DFT results

With WC, we obtain for a (110) slab of AlMoNi2 (space group P4/mmm) (thickness t = 7.6 Å) an electronic density of states near the Fermi level (within about 0.2 eV) of 0.796 states/eV per atom.
Calculations on Al3Ti2Zn (space group Cmmm) with DFT (PBEsol) yield an electronic density of states near the Fermi level (within about 0.2 eV) of 0.511 states/eV per atom, a G_VRH of 82.25 GPa, a Young's modulus E in the Hill approximation of 199.4 GPa, a Poisson's ratio (Voigt–Reuss–Hill average) of 0.212, an isotropic aggregate VP of 7.163 km s⁻¹ and a vt (polycrystal) of 4.330 km s⁻¹.
Calculations on the (11-20) surface of Ru5Ni3 (space group P-6m2) (4.0 Å film) with DFT (PBEsol) yield an electronic density of states near the Fermi level (within about 0.2 eV) of 1.810 states/eV per atom.
With DFT (r2SCAN), we obtain for a (110) slab of B2 AgLa (thickness t = 13.3 Å) an electronic density of states near the Fermi level (within about 0.2 eV) of 0.987 states/eV per atom.
Calculations on Pd3AuSn (space group C2/c) with DFT (r2SCAN) yield an electronic density of states near the Fermi level (within about 0.2 eV) of 0.393 states/eV per atom.
With WC, we obtain for a (001) slab of Rb (space group I4/mmm) (thickness t = 21.3 Å) an electronic density of states near the Fermi level (within about 0.2 eV) of 0.837 states/eV per atom.
With DFT (LDA), we obtain for a (010) slab of Cu5Pd4 (space group Immm) (thickness t = 8.0 Å) an electronic density of states near the Fermi level (within about 0.2 eV) of 0.675 states/eV per atom.
Calculations on the (100) surface of Fe2PdNi2 (space group P4/mbm) (13.5 Å film) with DFT (PBEsol) yield an electronic density of states near the Fermi level (within about 0.2 eV) of 0.838 states/eV per atom, a spin polarisation near the Fermi level of -62.56 % and a highest spin magnetic moment among all atomic sites of 2.980 μB.
Calculations on the (100) surface of HfPd2Au6 (space group C2/m) (11.7 Å film) with hybrid DFT (HSE06) yield an electronic density of states near the Fermi level (within about 0.2 eV) of 0.366 states/eV per atom.
With LDA (VWN), we obtain for CF2Ti2 (space group P-3m1) an electronic density of states near the Fermi level (within about 0.2 eV) of 0.364 states/eV per atom.
Calculations on AgCu4 (space group P4/nmm) with WC yield an electronic density of states near the Fermi level (within about 0.2 eV) of 0.303 states/eV per atom.
Calculations on a (110) slab of Ge2La3Ni3 (space group Cmcm) (thickness t = 7.8 Å) with DFT (r2SCAN) yield an electronic density of states near the Fermi level (within about 0.2 eV) of 0.665 states/eV per atom.
With r2SCAN+SOC, we obtain for a (001) slab of Al8Ir2V (space group Immm) (thickness t = 5.5 Å) an electronic density of states near the Fermi level (within about 0.2 eV) of 0.621 states/eV per atom.
Calculations on the (10-10) surface of Fe3Co2Pt (space group P-3m1) (10.5 Å film) with DFT (r2SCAN) yield an electronic density of states near the Fermi level (within about 0.2 eV) of 0.652 states/eV per atom and a spin polarisation near the Fermi level of -51.96 %.
Calculations on a (110)-cut slab of Ta3W (~9 Å thick, outermost W replaced by Mo) with DFT (PBEsol) yield an electronic density of states near the Fermi level (within about 0.2 eV) of 0.954 states/eV per atom.
With vdW-DF2, we obtain for a (110) slab of GaRh2Ta (space group P4/mmm) (thickness t = 6.1 Å) an electronic density of states near the Fermi level (within about 0.2 eV) of 0.671 states/eV per atom.
Calculations on a (110) slab of AlCuPt (space group F-43m) (thickness t = 10.2 Å) with vdW-DF3-opt1 yield an electronic density of states near the Fermi level (within about 0.2 eV) of 0.354 states/eV per atom.
Calculations on a (111) slab of In2Pd (space group Fm-3m) (thickness t = 11.0 Å) with TM (remark: doubtful) yield an electronic density of states near the Fermi level (within about 0.2 eV) of 0.602 states/eV per atom.
Calculations on a (110) slab of Ni4Ti (space group I4/m) (thickness t = 15.9 Å) with hybrid DFT (HSE06) yield an electronic density of states near the Fermi level (within about 0.2 eV) of 0.647 states/eV per atom.
With optB88-vdW, we obtain for a (001) slab of Hf5Ru6Sn (space group Immm) (thickness t = 13.6 Å) an electronic density of states near the Fermi level (within about 0.2 eV) of 0.546 states/eV per atom.
Calculations on a (0001) slab of Mo2TaTi2 (space group R-3m) (thickness t = 4.6 Å) with r2SCAN+SOC yield an electronic density of states near the Fermi level (within about 0.2 eV) of 1.001 states/eV per atom.
With TASK, we obtain for a (10-10)-cut slab of Al3CoNi2Zr3 (approximately 12 Å thick, indexed in the unit cell of the ordered structure) an electronic density of states near the Fermi level (within about 0.2 eV) of 0.645 states/eV per atom.
With DFT (PBEsol), we obtain for a (001)-cut slab of Ag3Au4In2 (slab thickness of about 8 Å, indexed in the ordered cell, Ag atoms nearest the surface replaced with Ni) an electronic density of states near the Fermi level (within about 0.2 eV) of 0.560 states/eV per atom.
With DFT (PBEsol), we obtain for a (11-20) slab of C40 Si2V (thickness t = 9.8 Å) an electronic density of states near the Fermi level (within about 0.2 eV) of 0.721 states/eV per atom.
Calculations on IrScTi (space group P-62m) with DFT (PBEsol) yield an electronic density of states near the Fermi level (within about 0.2 eV) of 1.213 states/eV per atom, a G_VRH of 32.38 GPa, a Young's modulus E in the Hill approximation of 90.36 GPa, an elastic tensor component C11 of 189.7 GPa, an elastic tensor component C12 of 137.7 GPa and an elastic tensor component C13 of 113.3 GPa.
With rVV10, we obtain for a (110) slab of CN3Zr4 (space group P4/mmm) (thickness t = 6.9 Å) (remark: doubtful) an electronic density of states near the Fermi level (within about 0.2 eV) of 0.254 states/eV per atom.
Calculations on a (110)-cut slab of Cu2LaSbSn (~9 Å thick ({100} of the parent tetragonal lattice), outermost Cu replaced by Ag) with DFT (r2SCAN) (remark: doubtful) yield an electronic density of states near the Fermi level (within about 0.2 eV) of 0.386 states/eV per atom.
Calculations on CuGa2Sc2 (space group P4/mbm) with DFT (r2SCAN) yield an electronic density of states near the Fermi level (within about 0.2 eV) of 0.596 states/eV per atom.
Calculations on the (110) surface of MgScZr2 (space group P4mm) (4.5 Å film) with HSE03 yield an electronic density of states near the Fermi level (within about 0.2 eV) of 1.047 states/eV per atom.
With TM, we obtain for a (110) film of Zr2PdAl (about 11 Å thick, with In for the outermost Al) an electronic density of states near the Fermi level (within about 0.2 eV) of 0.727 states/eV per atom.
With SOGGA, we obtain for a (11-20) slab of AsBi2Se (space group R-3m) (thickness t = 10.2 Å) an electronic density of states near the Fermi level (within about 0.2 eV) of 0.212 states/eV per atom.
Calculations on a (100) slab of Au5Hf (space group C2/m) (thickness t = 4.4 Å) with DFT (r2SCAN) yield an electronic density of states near the Fermi level (within about 0.2 eV) of 0.421 states/eV per atom.